Simulation summary

According to r2SCAN, tetragonal Cu9Al7Te16 in P-4, no. 81 has a G of 23 GPa and a Young's modulus of 61 GPa.
At the r2SCAN level, triclinic Gd4NiHf2O12 in P-1, no. 2 shows a mean atomic volume of 12.7 Å³/atom.
According to RPBE, the (001) surface of Pt10As3Te17 in P1 has a H adsorption energy (RPBE) of -0.03 eV.
According to HSE06, as a correction to r2SCAN+rVV10, the (010) surface of monoclinic Ag2Nb3O7F3 in Cc, no. 9 has an ionisation potential at the HSE06 level of 8.58 eV.
At the r2SCAN+rVV10 level, orthorhombic W2MoCl6 in Cmce, no. 64 shows a magnetic moment per atom of 0.00 μB per atom.
According to r2SCAN, with a core hole, orthorhombic In3Al3SiS8 in P222, no. 16 (element: In) has a mean In 3d5/2 BE (with core hole) of 444.25 eV and a ΔEB of In 3d5/2 (max − min over sites) of 0.56 eV.
At the r2SCAN level, orthorhombic KY6Si7 in Cmcm, no. 63 shows a ρ_calc of 3.99 g/cm3, a ΔE vs. competing phases of 27 meV atom⁻¹, an atomisation energy per atom of 4.93 eV atom⁻¹ and a D(EF) of 0.47 per eV per atom.
At the r2SCAN level, hexagonal SmCuPb in P6_3mc, no. 186 shows a ρ_calc of 10.02 g/cm3, a ΔE vs. competing phases of 26 meV atom⁻¹ and a D(EF) of 0.13 per eV per atom.
According to r2SCAN+rVV10, the (010) surface of orthorhombic Na2Ni3Ge5 in Ibam, no. 72 (no spin) has a surface formation energy of 0.98 J/m2.
According to an optimally tuned hybrid (PBE-based), monoclinic Ca2As2O7 (dicalcium diarsenate) in C2/c, no. 15 has an optimally tuned αSR of 31.7 % and a ⟨r²⟩ − ⟨r⟩² of the Wannier function used for tuning of 0.90 Å².
According to r2SCAN, trigonal Fe2Co in P-3m1, no. 164 has a G of 114 GPa and a Young's modulus of 286 GPa.
At the r2SCAN+rVV10 level, the (210) surface of tetragonal KLi3In4Te8 in P-4, no. 81 (remark: perhaps lowered by a distortion) shows a surface formation energy of 0.40 J/m2.